Within GFN1-xTB (tight binding), AlGa2As3 (I-4m2) is found to have a bulk modulus of 59 GPa.

Al4BAs4Sb (No. 8) was studied in PBE+D4, where its bulk modulus equals 75 GPa.

ordered Sc0.6Ga0.4N (No. 12) was studied in DFT (PBEsol), where its bulk modulus equals 211 GPa.

Within r2SCAN+D4, AgCuIn4 (I422) is found to have a bulk modulus of 71 GPa.